Computed values

the Nb–Hf pair (neutral atoms, isolated) (classical trajectories on the repulsive branch of the lowest potential curve found, Nb impinging on stationary Hf, laboratory impact energy) was studied in scalar-relativistic r²SCAN (remark: not checked against measurements), where its −(1/N)(dE/dx)_n at E = 152 eV equals 324 eV Å², its −(1/N)(dE/dx)_n at E = 456 eV equals 650 eV Å², its −(1/N)(dE/dx)_n at E = 1521 eV equals 1270 eV Å² and its −(1/N)(dE/dx)_n at E = 4562 eV equals 2130 eV Å².

the Li–Pd pair (neutral atoms, isolated) (classical trajectories on the repulsive branch of the lowest potential curve found, Li impinging on stationary Pd, laboratory impact energy) was studied in scalar-relativistic r²SCAN (remark: not checked against measurements), where its −(1/N)(dE/dx)_n at E = 107 eV equals 23.4 eV Å², its −(1/N)(dE/dx)_n at E = 320 eV equals 37.3 eV Å², its −(1/N)(dE/dx)_n at E = 1065 eV equals 55.0 eV Å² and its −(1/N)(dE/dx)_n at E = 3196 eV equals 65.7 eV Å².

Within scalar-relativistic r²SCAN, the Ne–Ba pair (neutral atoms, isolated) (classical trajectories on the repulsive branch of the lowest potential curve found, Ba impinging on stationary Ne, laboratory impact energy) (remark: not checked against measurements; the basis may hold a barely bound electron too tightly) is found to have a −(1/N)(dE/dx)_n at E = 23416 eV of 2610 eV Å².

Within scalar-relativistic r²SCAN, the Co–Xe pair (neutral atoms, isolated) (classical trajectories on the repulsive branch of the lowest potential curve found, Xe impinging on stationary Co, laboratory impact energy) (remark: not checked against measurements) is found to have a −(1/N)(dE/dx)_n at E = 323 eV of 606 eV Å², a −(1/N)(dE/dx)_n at E = 968 eV of 1150 eV Å², a −(1/N)(dE/dx)_n at E = 3228 eV of 2120 eV Å² and a −(1/N)(dE/dx)_n at E = 9683 eV of 3360 eV Å².